Mg4 Pb1 Pd6 Sn1 (C2/m) / vdW-DF-cx (remark: doubtful: it includes the strain energy of another functional's geometry) / energy of mixing from Mg2Pd3Sn and Mg2Pd3Pb in the P-3m1 structure -0.312 meV/atom